First-principles data

BaB2Se4 (Cc) | r2SCAN+rVV10 and r2SCAN | elastic stiffness constant C46 -3.4 GPa